gaseous MoBr(CO)3, name: bromotricarbonylmolybdenum by ωB97X-D3(BJ) → lowest integrated Hirshfeld spin density on a single carbonyl ligand 0.01, highest Hirshfeld spin population on one carbonyl ligand 0.13
gaseous MoH(CO)5, name: pentacarbonylhydridomolybdenum by ωB97X-D3(BJ) → lowest integrated Hirshfeld spin density on a single carbonyl ligand -0.01, highest Hirshfeld spin population on one carbonyl ligand 0.13
gaseous IrH(CO)4⁺, doublet, cation of: tetracarbonylhydridoiridium by ωB97X-D3(BJ) → lowest integrated Hirshfeld spin density on a single carbonyl ligand 0.05, highest Hirshfeld spin population on one carbonyl ligand 0.09
gaseous IrH(CO)4⁻, doublet, anion of: tetracarbonylhydridoiridium by ωB97X-D3(BJ) → lowest integrated Hirshfeld spin density on a single carbonyl ligand 0.03, highest Hirshfeld spin population on one carbonyl ligand 0.65
gaseous IrMe(CO)4⁻, doublet, anion of: tetracarbonyl(methyl)iridium by ωB97X-D3(BJ) → lowest integrated Hirshfeld spin density on a single carbonyl ligand 0.02, highest Hirshfeld spin population on one carbonyl ligand 0.69
gaseous Mo(C4H6)(CO)2⁺, doublet, cation of: (butadiene)dicarbonylmolybdenum by ωB97X-D3(BJ) (remark: a ground state's spin is unsure) → lowest integrated Hirshfeld spin density on a single carbonyl ligand 0.05, highest Hirshfeld spin population on one carbonyl ligand 0.08
gaseous IrH(CO)2⁻, doublet, anion of: dicarbonylhydridoiridium by ωB97X-D3(BJ) → lowest integrated Hirshfeld spin density on a single carbonyl ligand 0.08, highest Hirshfeld spin population on one carbonyl ligand 0.23
gaseous RuF(CO)2, name: dicarbonylfluororuthenium by ωB97X-D3(BJ) → lowest integrated Hirshfeld spin density on a single carbonyl ligand -0.01, highest Hirshfeld spin population on one carbonyl ligand 0.01